{"compound": "the reaction HCHO* → HCO* + H* on Ir(111) precovered with 3.1 acac per nm²", "system": "1.61 nm² cell, acac: acetylacetonate", "method": "optB88-vdW//rev-vdW-DF2", "remark": "the same calculation in rev-vdW-DF2 missed its lab check on clean surfaces' barriers; the layer rearranges into a lower form than its reference; the layer has a lower arrangement that the search missed; the layer rearranges into a higher form than its reference, and a lower one may exist; the search may have missed a lower arrangement of the layer; the saddle is mainly another motion than the bond's breaking", "Ea of the reverse step, with the products adsorbed apart as the reference [eV]": 0.53}
{"compound": "the reaction HCOOH* → CHOH* + O* on Ru(0001) precovered with 1.3 (Cp) per nm²", "system": "1.59 nm² cell", "method": "r2SCAN+rVV10//rev-vdW-DF2", "remark": "the same calculation in rev-vdW-DF2 missed its lab check on clean surfaces' barriers; an adsorbed state may be short-lived", "Ea of the reverse step, with the products adsorbed apart as the reference [eV]": 1.52}
{"compound": "Si2H6* + I* → SiH3SiH2* + HI* at the Si-terminated (110) facet of Mo3Si with 5.9 I per nm² already preadsorbed", "system": "slab cell with a surface area of 1.35 nm²", "method": "r2SCAN+rVV10//rev-vdW-DF2", "remark": "the same calculation in rev-vdW-DF2 missed its lab check on clean surfaces' barriers; the barrier may be too high, as the path starts above the reactants' lowest state; the layer rearranges into a higher form than its reference, and a lower one may exist", "Ea of the reverse step, with the products adsorbed apart as the reference [eV]": 1.35}
{"compound": "reaction Si3H8* → SiH3SiH2* + SiH3* on Ni/Si-terminated NiSi(111) precovered with 0.6 iPr-dad per nm²", "system": "1.54 nm² cell, iPr-dad: 1,4-diisopropyl-1,4-diazabutadiene", "method": "rev-vdW-DF2", "remark": "this method missed its lab check on clean surfaces' barriers; a lower path, on which other bonds change too, may exist", "Ea of the reverse step, with the products adsorbed apart as the reference [eV]": 1.96, "transition-state energy relative to the gas-phase reactant [eV]": -0.16}